DFT (r2SCAN) predicts that Na2Pd3H9 (P-3m1) has a Bader charge of H of -0.22 e.
DFT (r2SCAN) predicts that the rhodium palladium hydride RhPd₂H₅ (I4̄m2) has a Bader charge of H of -0.13 e.
DFT (r2SCAN) gives the lithium rhodium hydride Li₃RhH₄ (Cmcm) a Bader charge of H of -0.52 e.
DFT (r2SCAN) predicts that the lithium nickel hydride Li₂NiH₆ (Fm3̄m) has a Bader charge of H of -0.34 e.
DFT (r2SCAN) predicts that the barium iron hydride BaFeH₈ (I4̄m2) has a Bader charge of H of -0.26 e.
DFT (r2SCAN) predicts that potassium nonahydridorhenate (R32) has a Bader charge of H of -0.33 e.
DFT (r2SCAN) gives germylsodium (R3m) a Bader charge of H of -0.43 e.
DFT (r2SCAN) gives Cs2MnRhH6 (C2/m) a Bader charge of H of -0.43 e.
DFT (r2SCAN) gives the cesium ruthenium rhodium hydride Cs₂RuRhH₆ (P3̄m1) a Bader charge of H of -0.33 e.
DFT (r2SCAN) gives the barium iridium hydride Ba₃Ir₂H₁₂ (P3̄m1) a Bader charge of H of -0.39 e.
DFT (r2SCAN) gives the lithium rhodium hydride Li₂RhH₆ (Fm3̄m) a Bader charge of H of -0.26 e.
DFT (r2SCAN) predicts that the sodium iridium hydride Na₂IrH₇ (Imm2) has a Bader charge of H of -0.28 e.
DFT (r2SCAN) gives the calcium iridium hydride Ca₂IrH₅ (P4/nmm) a Bader charge of H of -0.44 e.
DFT (r2SCAN) gives the potassium technetium thallium hydride KTcTlH₉ (P3m1) a Bader charge of H of -0.27 e.
DFT (r2SCAN) gives the cesium rhodium palladium hydride Cs₂RhPdH₆ (Fm3̄m) a Bader charge of H of -0.32 e.